Calculated properties

Compound & Space group & Theory & Energy separation ΔE to the next valence band [eV] \\
\hline
ZrP2S6 & #146 & r2SCAN+rVV10 & 0.30 \\
K4TlF5 & #87 & DFT (r2SCAN) & 1.94 \\
NaAgPbBr4 & #74 & r2SCAN+rVV10 & 0.11 \\
Rb2UO2Cl4 & #12 & r2SCAN+rVV10 & 0.16 \\
TlCaSbI6 & #149 & r2SCAN+rVV10 & 0.61 \\
Na2Tl(CO3)(PO4) & #11 & DFT (r2SCAN) & 0.00 \\
monosodium phosphoramidate & #173 & DFT (r2SCAN) & 0.00 \\
Cs2Li2SnBr6 & #12 & r2SCAN+rVV10 & 1.22 \\
LiTcO2F4 & #113 & r2SCAN+rVV10 & 0.00 \\
Cs3IrH6 & Fm-3m & DFT (r2SCAN) & 0.00 \\
K2ZrGe2O6 & #12 & DFT (r2SCAN) & 0.93 \\
Ba2Zn2(PO4)2(TeO3) & #14 & DFT (r2SCAN) & 0.00 \\
Re2P5 & #2 & DFT (r2SCAN) & 0.25 \\
tin monosulfide & #156 & r2SCAN+rVV10 & 1.97 \\
BaErCuS3 & Cmcm & DFT (r2SCAN) & 0.05 \\
SrSi2O5 & #64 & DFT (r2SCAN) & 0.00 \\
KCu2VS4 & #40 & DFT (r2SCAN) & 0.00 \\
HgAl2Te3S & #1 & r2SCAN+rVV10 & 0.03 \\
Sr4Ga(CN2)N3 & #14 & DFT (r2SCAN) & 0.00 \\
thallium(I) sulfide & #146 & r2SCAN+rVV10 & 0.12 \\
strontium oxychloride & #186 & r2SCAN+rVV10 & 0.00 \\
CsLa3CCl6 & C2/m & r2SCAN+rVV10 & 1.48 \\
HgZnSe2 & #160 & r2SCAN+rVV10 & 0.00 \\
FrNa2AsS4 & I-42m & r2SCAN+rVV10 & 0.00 \\